Computed values

Q: What does DFT-r2SCAN give for BaH2Te2O8 in P21/c?
A: The principal EFG component Vzz at the Ba site is -9.27 ×10²¹ V/m², the barium electric field gradient (EFG) asymmetry parameter is 0.32, the Ba quadrupolar coupling magnitude is 52.9 MHz and the Ba NQR frequency ν_NQR (highest line) is 26.9 MHz.

Task: estimate the r2SCAN+rVV10 result for C8H9BF5NS in P-1.
Answer: ΔE_hull 458 meV/atom, cohesive energy Ec 4.54 eV per atom and ρ_calc 1.74 g cm⁻³

Task: estimate the DFT-r2SCAN result for AuPd₂BaP in P4/nmm, no. 129.
Answer: CIELAB lightness 75, CIELAB a* -1, b* (CIELAB color) 7 and chroma C* 8

Task: estimate the DFT-r2SCAN result for Zn₅Rh₆Si in Immm, no. 71.
Answer: interband part of Im ε(ω) at a photon energy of 3 eV 12 and interband part of Im ε(ω) at a photon energy of 5 eV 4.6

Task: estimate the DFT-r2SCAN result for Sr2Cu3Ga5 in P-4m2 (remark: metallic, and in good metals electrons carry most of the heat).
Answer: Pugh's ratio B/G 2.41, speed of sound (longitudinal) 4.13 km/s, speed of sound (transverse waves) 2.13 km/s, average sound velocity 2.39 km/s, T_Debye 265 K and minimum phonon thermal conductivity 0.65 W m-1 K-1

Task: estimate the r2SCAN+U shifted to the HSE06 gap result for Mo₃Rb₂CsF₁₂ in R3̄m, no. 166.
Answer: RI (long-wavelength limit) 1.53, optical dielectric constant 2.34, 589 nm refractive index 1.54, long-wavelength birefringence 0.039, optical anisotropy Δn (589 nm) 0.039 and V-number 51

Q: What does DFT-r2SCAN give for Nb6MnFe in I4/mmm?
A: The Nb 4d projected DOS at the Fermi level (states/eV per Nb atom) is 0.77, the Mn 3d projected DOS at the Fermi level (states/eV per Mn atom) is 0.89 and the Fe 3d projected DOS at the Fermi level (states/eV per Fe atom) is 0.67.

Task: estimate the DFT-r2SCAN result for the 121Sb Mössbauer spectrum of Pt₄CaSb₂ in P4₂/mnm, no. 136.
Answer: δ(Sb) relative to InSb 2.16 mm/s, electric quadrupole interaction parameter eQV_zz for antimony -1.67 mm/s, principal EFG component Vzz at the Sb site 3.82 ×10²¹ V/m² and antimony electric field gradient (EFG) asymmetry parameter 0.22

Q: What does DFT-r2SCAN give for NiFe₅Hf₆ in Immm, no. 71?
A: The Hf 5d electron count per atom (filled states) is 3.1, the centre of gravity of the occupied Hf 5d states with respect to the Fermi energy is -2.52 eV, the Fe 3d electron count per atom (filled states) is 6.9, the centre of gravity of the occupied Fe 3d states with respect to the Fermi energy is -1.74 eV, the Ni 3d electron count per atom (filled states) is 8.7 and the centre of gravity of the occupied Ni 3d states with respect to the Fermi energy is -2.70 eV.

Task: estimate the DFT-r2SCAN result for Pt₄ZrScSi₂ in Amm2, no. 38.
Answer: reflectivity (450 nm) 52 %, reflectivity (550 nm) 52 %, reflectivity (633 nm) 50 % and reflectivity (650 nm) 49 %

Task: estimate the DFT-r2SCAN result for IrZrSi in Pnma, no. 62.
Answer: volume per atom 16.0 Å³/atom

Task: estimate the DFT-r2SCAN result for Ga₄Pt₃MgY₂ in P4̄m2, no. 115.
Answer: Y 4d projected DOS at the Fermi level (states/eV per Y atom) 0.81, Pt 5d projected DOS at the Fermi level (states/eV per Pt atom) 0.28, Ga 4s projected DOS at the Fermi level (states/eV per Ga atom) 0.038 and Ga 4p projected DOS at the Fermi level (states/eV per Ga atom) 0.51

Q: What does r2SCAN+rVV10 give for BaTlPS₄ in P2₁/m, no. 11?
A: The C46 is -0.6 GPa.

Task: estimate the r2SCAN+U result for CaCo(CO3)2 in R-3.
Answer: separation of the two highest valence bands in the VBM spin channel 0.00 eV

Task: estimate the DFT-r2SCAN result for Ga₃InCa₄ in Pmm2, no. 25.
Answer: volume per atom 26.9 Å³/atom

Q: What does DFT-r2SCAN give for Pt₄YGe₁₂ in Im3̄, no. 204?
A: The Ge 4p electron count per atom (filled states) is 2.6 and the centre of gravity of the occupied Ge 4p states with respect to the Fermi energy is -3.33 eV.